First-principles data

At the r2SCAN+rVV10 level, a surface Ru atom (bonded to 6 Al and 4 Ru, and to N of the adsorbate; 0.2 Å above the adsorbate-free surface's top heavy atom) beside reacted N2O (split into N2 (on Ru) and O (on Al and Ru)) on bare, unpassivated (110) RuAl (surface coverage 1.00 nm⁻²) (remark: other products may be lower) shows a smallest bond length d(Ru–Al) of 2.49 angstrom, a longest Ru–Al bond of 2.70 angstrom, a d<sub>min</sub>(Ru–Ru) of 3.01 angstrom, a d<sub>max</sub>(Ru–Ru) of 3.12 angstrom and a length of the Ru-N bond to the adsorbed species of 1.96 angstrom.